Computed values

Crystal & Space group & Functional & Result \\
\hline
Ba$_{4}$TiSn$_{3}$Si$_{12}$O$_{36}$ & P312 & r²SCAN & electron DOS effective mass 19 mₑ; N$_{c}$ at room temperature 2.1e+21 cm^-3; energy difference between the first and second conduction bands 0.00 eV; effective mass (holes) 7.1 mₑ; valence band DOS mass 8.6 mₑ; VB effective density of states at room temperature 6.3e+20 cm^-3 \\
LuPtSn & P-62m & r²SCAN & Lu 5d orbital occupancy per atom 2.1; mean energy of the filled lutetium 5d states measured from the Fermi level -3.07 eV; Lu 4f orbital occupancy per atom 14; mean energy of the filled lutetium 4f states measured from the Fermi level -5.19 eV; Pt 5d orbital occupancy per atom 9.0; mean energy of the filled platinum 5d states measured from the Fermi level -3.83 eV \\
Tl2AlF5 & Cmcm & r²SCAN & energy separation ΔE to the next valence band 0.18 eV \\
BaY$_{2}$Si$_{2}$S$_{8}$ & Cc & r²SCAN shifted to the HSE06 gap & refractive index at 589 nm for light polarized along b 2.35; index of refraction at 589 nm approximately perpendicular to the bc-plane 2.36; refractive index at 589 nm at 3° to the c axis 2.41 \\
Hf$_{2}$ZrZn$_{9}$ & R-3m & r²SCAN & ω$_{p}$ 3.95 eV; Fermi velocity v$_{F}$ (rms) 4.42 ×10⁵ m/s; ρλ 15.3 ×10⁻¹⁶ Ω m²; smallest intraband plasma frequency 3.69 eV; maximum plasma frequency 4.08 eV; best-axis ρλ 14.4 ×10⁻¹⁶ Ω m² \\
dicopper trioxide & Cmmm & r²SCAN & net spin moment 0.3 μB/atom \\
AlPSe$_{4}$ & I222 & r²SCAN+rVV10 & mean atomic volume 28 Å^3/atom \\
LaScZn$_{2}$ & P4/mmm & r²SCAN & Zn 3d orbital occupancy per atom 9.9; mean energy of the filled zinc 3d states measured from the Fermi level -7.17 eV \\
CoRh$_{3}$As$_{4}$ & Pm & r²SCAN & ω$_{p}$ 3.08 eV; Fermi velocity v$_{F}$ (rms) 4.38 ×10⁵ m/s; ρλ 24.2 ×10⁻¹⁶ Ω m²; smallest intraband plasma frequency 2.14 eV; maximum plasma frequency 4.02 eV; best-axis ρλ 14.2 ×10⁻¹⁶ Ω m² \\
GaAl5 & P-3m1 & r²SCAN & ⟨q$_{Bader}$⟩(Ga) -0.52 e; ⟨q$_{Bader}$⟩(Al) 0.10 e \\
TlMnTiTe$_{3}$ & P2$_{1}$/m & r²SCAN+rVV10 & hole eff. mass (22° from [101]) 0.85 mₑ; b-axis hole mass m$_{h}$,b 1.4 mₑ; hole eff. mass (13° from [10−1]) 14 mₑ \\
Pd6Ge2Sb & P-62m & r²SCAN & bulk resistivity times mean free path along the axis where the product is largest 23.9 ×10⁻¹⁶ Ω m² \\
Mn$_{3}$Pd$_{4}$Ga & I4/mmm & r²SCAN & net spin moment 0.6 μB/atom \\
C13H10N2O6S & P-1 & r²SCAN+rVV10 & ΔE$_{hull}$ 337 meV atom⁻¹; cohesive energy (E$_{coh}$) 5.06 eV atom⁻¹; theoretical density 1.73 g/cc \\
BiFeO$_{4}$ & Cmmm & r²SCAN+U & Fe–O nearest-neighbor distance 2.01 Å; Bi–O nearest-neighbor distance 2.08 Å \\
Sc2MgAu4In & R-3m & r²SCAN & Mg–Au nearest-neighbor distance 2.79 Å; Sc–Au nearest-neighbor distance 2.84 Å; Au–In nearest-neighbor distance 2.94 Å \\
Zr3Ni8Au & P3m1 & r²SCAN & ω$_{p}$ 2.12 eV; Fermi velocity v$_{F}$ (rms) 1.76 ×10⁵ m/s; ρλ 21.2 ×10⁻¹⁶ Ω m²; smallest intraband plasma frequency 2.02 eV; maximum plasma frequency 2.32 eV; best-axis ρλ 16.2 ×10⁻¹⁶ Ω m² \\
C$_{14}$H$_{9}$Cl$_{2}$NO & P2$_{1}$ & r²SCAN+rVV10 & electric field gradient V$_{zz}$ at O -14.4 ×10²¹ V/m²; EFG asymmetry parameter η at the O site 0.11; absolute value of eQV_zz/h at the oxygen nucleus 8.89 MHz; highest NQR transition frequency for O 2.66 MHz; electric field gradient V$_{zz}$ at N -8.63 ×10²¹ V/m²; EFG asymmetry parameter η at the N site 0.18 \\
Fe$_{2}$Pt$_{2}$Cu & C2/m & r²SCAN & ω$_{p}$ 5.66 eV; Fermi velocity v$_{F}$ (rms) 6.01 ×10⁵ m/s; ρλ 11.0 ×10⁻¹⁶ Ω m²; smallest intraband plasma frequency 5.50 eV; maximum plasma frequency 5.80 eV; best-axis ρλ 10.6 ×10⁻¹⁶ Ω m² \\
silicon dioxide & Ibam & r²SCAN & electron DOS effective mass 0.51 mₑ; N$_{c}$ at room temperature 9.1e+18 cm^-3; energy difference between the first and second conduction bands 2.85 eV; effective mass (holes) 4.7 mₑ; valence band DOS mass 11 mₑ; VB effective density of states at room temperature 9.6e+20 cm^-3 \\
K$_{3}$PrY$_{2}$Te$_{6}$ & C2/m & r²SCAN+rVV10 & Y–Te nearest-neighbor distance 3.10 Å; Pr–Te nearest-neighbor distance 3.19 Å; K–Te nearest-neighbor distance 3.44 Å \\
ordered Hf$_{0.5}$Zr$_{1.5}$Co & Fmm2 & r²SCAN & electric field gradient V$_{zz}$ at Hf 18.9 ×10²¹ V/m²; EFG asymmetry parameter η at the Hf site 0.98; absolute value of eQV_zz/h at the hafnium nucleus 1542 MHz; highest NQR transition frequency for Hf 296 MHz; electric field gradient V$_{zz}$ at Co -2.23 ×10²¹ V/m²; EFG asymmetry parameter η at the Co site 0.04 \\
Y$_{2}$Ni$_{3}$CuSn$_{4}$ & P-4m2 & r²SCAN & N(E$_{F}$) with SOC 0.41 per eV per atom \\
SrCa$_{2}$In$_{2}$Ge & Cmcm & r²SCAN & electric field gradient V$_{zz}$ at Sr 1.35 ×10²¹ V/m²; EFG asymmetry parameter η at the Sr site 0.76; absolute value of eQV_zz/h at the strontium nucleus 9.94 MHz; highest NQR transition frequency for Sr 1.58 MHz; electric field gradient V$_{zz}$ at Ca 0.70 ×10²¹ V/m²; EFG asymmetry parameter η at the Ca site 0.29 \\